| Compound | Space group | Method | Width of the transparency window above the lowest plasmon [eV] | Energy width of the hyperbolic regime [eV] | Chroma in the L*a*b* color space | CIELAB lightness | CIE a* | b* value |
|---|---|---|---|---|---|---|---|---|
| N3Nb2 | P-4m2 | r2SCAN | 0.07 | 0.50 | 3 | 69 | -2 | 2 |